## orthorhombic W2AuPd3 (space group Pmm2), uniaxially strained by +2.4% along [001]
PBEsol results
density of states within about 0.2 eV of the Fermi energy: 0.526 states/eV per atom
energy relative to the unstrained structure: 8.469 meV per atom
axial stress under uniaxial loading (tensile positive): 7.234 GPa